{"formula": "tetragonal In3AgSb2Te2", "sg": "P-4m2", "xc": "optB88-vdW", "elastic constant C44 [GPa]": 17.13, "Poisson's ratio (Hill average)": 0.334, "longitudinal speed of sound in a polycrystal [km/s]": 3.159, "transverse speed of sound in a polycrystal [km/s]": 1.579, "elastic Debye temperature [K]": 159.1}
{"formula": "tetragonal AlCo2Ta", "sg": "P4/mmm", "xc": "HSE06", "density of states within about 0.2 eV of the Fermi level [states/eV per atom]": 0.479, "mean Fermi velocity [10⁵ m/s]": 5.639, "shear modulus (Hill average) [GPa]": 104.7, "Young's modulus (Hill average) [GPa]": 271.6, "elastic constant C11 [GPa]": 333.4, "elastic constant C12 [GPa]": 193.9}
{"formula": "rhombohedral Sn3Bi2Sb6", "sg": "R3m", "xc": "PBEsol", "density of states within about 0.4 eV of the Fermi level [states/eV per atom]": 0.403, "shear modulus (Hill average) [GPa]": 24.49, "Young's modulus (Hill average) [GPa]": 62.47, "elastic constant C11 [GPa]": 82.04, "elastic constant C12 [GPa]": 22.29, "elastic constant C13 [GPa]": 37.45}
{"formula": "trigonal TlYGeI6", "sg": "P312", "xc": "BLYP", "volume [Å³/atom]": 49.3}
{"formula": "monoclinic Ga3InP2Sb2", "sg": "Pm", "xc": "SevenNet-l3i5 (machine-learned potential)", "elastic Debye temperature [K]": 244.8}
{"formula": "BaAlAs2O8", "sg": "P-3m1", "case": "on the lattice of BaAlP2O8", "xc": "LDA", "computed band gap [eV]": 0.00}
{"formula": "tetragonal PbRh4Y4Si3", "sg": "I4mm", "xc": "PBEsol", "lowest optical phonon at the zone centre (negative if imaginary) [cm⁻¹]": 76.86}
{"formula": "cubic Cu7Si", "sg": "Fm-3m", "xc": "PBEsol", "electron-phonon coupling constant λ": 0.193, "electrons' mean free path at 300 K [nm]": 19.30}